DFT results

Cs3Rb3CdI8 in #166 by r2SCAN+rVV10 -> Cs 5p orbital occupancy per atom 6.0, Cs 5p-band center vs. VBM (occupied states) -7.04 eV, Rb 4p orbital occupancy per atom 6.0, Rb 4p-band center vs. VBM (occupied states) -9.51 eV, Cd 4d orbital occupancy per atom 10, Cd 4d-band center vs. VBM (occupied states) -7.16 eV
ZnNiGeO4 in #63 by r2SCAN+U -> Zn 3d orbital occupancy per atom 9.9, Zn 3d-band center vs. VBM (occupied states) -4.80 eV, Ni 3d orbital occupancy per atom 8.2, Ni 3d-band center vs. VBM (occupied states) -2.42 eV, Ge 4s orbital occupancy per atom 0.5, Ge 4s-band center vs. VBM (occupied states) -7.60 eV
Ca2Rh3ZnAs4 in #115 by r²SCAN -> Rh 4d orbital occupancy per atom 8.5, band center ε_4d − EF of occupied Rh states -2.72 eV, Zn 3d orbital occupancy per atom 10, band center ε_3d − EF of occupied Zn states -7.80 eV, As 4s orbital occupancy per atom 1.7, band center ε_4s − EF of occupied As states -11.77 eV
Sr3Ge2Si2 in C2/m by r²SCAN -> Ge 4s orbital occupancy per atom 1.6, band center ε_4s − EF of occupied Ge states -8.32 eV, Ge 4p orbital occupancy per atom 3.5, band center ε_4p − EF of occupied Ge states -2.19 eV, Si 3p orbital occupancy per atom 3.3, band center ε_3p − EF of occupied Si states -2.98 eV
UOIBr in #7 by r2SCAN+rVV10 -> U 6d orbital occupancy per atom 1.6, U 6d-band center vs. VBM (occupied states) -4.19 eV, U 5f orbital occupancy per atom 2.8, U 5f-band center vs. VBM (occupied states) -0.92 eV, O 2p orbital occupancy per atom 4.5, O 2p-band center vs. VBM (occupied states) -4.44 eV
MgPd9Sn2 in #123 by r²SCAN -> Pd 4d orbital occupancy per atom 9.4, band center ε_4d − EF of occupied Pd states -2.60 eV, Sn 5s orbital occupancy per atom 1.4, band center ε_5s − EF of occupied Sn states -7.49 eV, Sn 5p orbital occupancy per atom 2.4, band center ε_5p − EF of occupied Sn states -4.22 eV
green phase BaYb2CuO5 by r2SCAN+U -> Ba 5p orbital occupancy per atom 5.9, Ba 5p-band center vs. VBM (occupied states) -11.19 eV, Yb 5d orbital occupancy per atom 1.3, Yb 5d-band center vs. VBM (occupied states) -3.13 eV, Yb 4f orbital occupancy per atom 13.1, Yb 4f-band center vs. VBM (occupied states) -1.48 eV
orthorhombic MgC2O4·2H2O by r2SCAN+rVV10 -> H 1s orbital occupancy per atom 0.4, H 1s-band center vs. VBM (occupied states) -6.67 eV, C 2p orbital occupancy per atom 1.9, C 2p-band center vs. VBM (occupied states) -5.97 eV, O 2p orbital occupancy per atom 4.9, O 2p-band center vs. VBM (occupied states) -3.10 eV
Sr3MgPt3 in Cmcm by r²SCAN -> Pt 5d orbital occupancy per atom 9.4, band center ε_5d − EF of occupied Pt states -2.97 eV
Fe4Pd5 in P63/mcm by r²SCAN -> Fe 3d orbital occupancy per atom 6.5, band center ε_3d − EF of occupied Fe states -3.43 eV, Pd 4d orbital occupancy per atom 9.4, band center ε_4d − EF of occupied Pd states -3.40 eV
La3N2I3 in #63 by r2SCAN+rVV10 -> La 5d orbital occupancy per atom 1.6, La 5d-band center vs. VBM (occupied states) -1.91 eV, La 4f orbital occupancy per atom 0.2, La 4f-band center vs. VBM (occupied states) -0.90 eV, N 2p orbital occupancy per atom 3.9, N 2p-band center vs. VBM (occupied states) -0.84 eV
Sc2OsTl in #123 by r²SCAN -> Tl 6p orbital occupancy per atom 2.4, band center ε_6p − EF of occupied Tl states -2.58 eV
Ba24Sr5 in #8 by r²SCAN -> Ba 5p orbital occupancy per atom 6.0, band center ε_5p − EF of occupied Ba states -14.72 eV
Th2Au3Ga in #25 by r²SCAN -> Ga 4s orbital occupancy per atom 1.2, band center ε_4s − EF of occupied Ga states -6.58 eV, Ga 4p orbital occupancy per atom 2.3, band center ε_4p − EF of occupied Ga states -2.61 eV
Li2CuCl3 in Imm2 by r²SCAN -> Cu 3d orbital occupancy per atom 9.9, Cu 3d-band center vs. VBM (occupied states) -0.57 eV, Cl 3p orbital occupancy per atom 5.7, Cl 3p-band center vs. VBM (occupied states) -4.37 eV
AgHgSI in #51 by r2SCAN+rVV10 -> I 5p orbital occupancy per atom 5.6, I 5p-band center vs. VBM (occupied states) -1.73 eV
Pd5GaTe in P4/mmm by r²SCAN -> Te 5s orbital occupancy per atom 1.7, band center ε_5s − EF of occupied Te states -13.07 eV, Te 5p orbital occupancy per atom 4.1, band center ε_5p − EF of occupied Te states -4.99 eV
ordered LaHf0.5Zr0.5P2 in #10 by r²SCAN -> La 5d orbital occupancy per atom 2.1, La 4f orbital occupancy per atom 0.2, band center ε_4f − EF of occupied La states -2.06 eV, Hf 5d orbital occupancy per atom 2.8, Zr 4d orbital occupancy per atom 2.9, P 3p orbital occupancy per atom 3.8
U3Co2Si7 in #65 by r²SCAN -> Si 3p orbital occupancy per atom 2.5, band center ε_3p − EF of occupied Si states -3.67 eV
La2Pd12Sb7 in P-3 by r²SCAN -> La 5d orbital occupancy per atom 2.2, band center ε_5d − EF of occupied La states -2.48 eV, La 4f orbital occupancy per atom 0.2, band center ε_4f − EF of occupied La states -1.96 eV, Pd 4d orbital occupancy per atom 9.4, band center ε_4d − EF of occupied Pd states -3.22 eV
ordered Mg0.5Zn0.5Ga in #63 by r²SCAN -> Zn 3d orbital occupancy per atom 9.9, band center ε_3d − EF of occupied Zn states -8.03 eV, Ga 4s orbital occupancy per atom 1.4, band center ε_4s − EF of occupied Ga states -6.56 eV, Ga 4p orbital occupancy per atom 2.8, band center ε_4p − EF of occupied Ga states -3.71 eV
PdAu5Sn8 in #82 by r²SCAN -> Sn 5p orbital occupancy per atom 2.4, band center ε_5p − EF of occupied Sn states -3.54 eV
Ca2Mg6Zn in #12 by r²SCAN -> Zn 3d orbital occupancy per atom 10, band center ε_3d − EF of occupied Zn states -7.23 eV
orthorhombic BiFeO3 by r2SCAN+U -> O 2p orbital occupancy per atom 5.1, O 2p-band center vs. VBM (occupied states) -2.92 eV